Simulation summary

| Crystal | Space group | System | Theory | Remark | Result | measured |
|---|---|---|---|---|---|---|
| lanthanum polonide (LaPo) | Fm-3m | - | HSEsol | - | average DOS within approximately ±0.4 eV of the Fermi level 0.650 states/eV per atom | - |
| Cu2ZnGeTe4 | I-4 | Ga substituting for Ge, 1 in 5 | optB88-vdW | - | ΔE$_{sub}$ -0.7 eV | - |
| trilithium niobate (Li$_3$NbO$_4$) | P2/c | - | DFT-LDA | - | computed widest DOS gap near the Fermi level E$_F$ 3.968 eV; computed energy of the lowest unoccupied state relative to the highest occupied state 3.968 eV | - |
| Ru$_3$CuAl$_4$ | P4/mmm | neutral interstitial O, periodic cell with 32 atoms | r²SCAN+D3(BJ)-ATM | - | average DOS within approximately ±0.4 eV of the Fermi level 0.385 states/eV per atom | - |
| Nb$_3$Te$_4$ | P6$_3$/m | - | BLYP | - | average DOS within approximately ±0.4 eV of the Fermi level 0.483 states/eV per atom | - |
| AlGeTe$_3$ | Cmc2$_1$ | - | rev-vdW-DF2 | - | volume per atom 30 Å^3/atom | - |
| Ni$_2$AuSn$_4$(10-11) slab | R-3m | film thickness 10.9 Å | r²SCAN | - | E$_{surf}$ 0.8 J m⁻² | - |
| LaNi$_2$Ga | R-3m | Fe-on-Ni substitution, 1 out of 16 | r²SCAN | - | unit-cell parameter a 4.173 Å; c-axis lattice parameter 14.50 Å; average nearest-neighbor distance at the 10-coordinate dopant site 2.713 Å; ΔV$_{atom}$/V$_{atom}$ 0.054 % | - |
| low cristobalite (silicon(IV) oxide) | - | (001) facet, film thickness 7.0 Å | SCAN | doubtful: it includes the strain energy of another functional's geometry | E$_{surf}$ 2.2 J m⁻² | SiO2 (phase not stated): mean surface energy = 0.3 J/m² |
| molybdenum(IV) telluride (MoTe$_2$) | P-6m2 | sheet, 2 monolayers | rVV10 | - | E$_{vac}$ − E$_{VBM}$ 5.0 eV | MoTe2 (P63/mmc): ionisation energy = 4.9 eV ((0001) face, photoemission) |
| TaSi2 | P3212 | - | r²SCAN+rVV10 | - | average DOS within approximately ±0.4 eV of the Fermi level 0.284 states/eV per atom | - |
| ordered Cd$_{0.5}$Hg$_{0.5}$Te(001) slab | Pnma | film thickness 6.0 Å | WC | - | E$_{vac}$ − E$_{VBM}$ 4.6 eV | - |
| Ti$_4$NiPt | P4/mmm | - | r²SCAN | - | volume per atom 15 Å^3/atom | - |
| MnNiF$_6$(11-20) slab | R-3 | film thickness 4.9 Å | r²SCAN+rVV10 | - | electron affinity (EA) 8.0 eV | - |
| Cs4Cl3Br | I4/mmm | (100) surface, 7.0 Å film | r²SCAN | - | electron affinity (EA) 0.7 eV | - |
| ZnAlGaSe4 | Imma | - | GGA-PBEsol | - | mean Al–neighbor distance (6 nearest neighbors) 2.551 Å | - |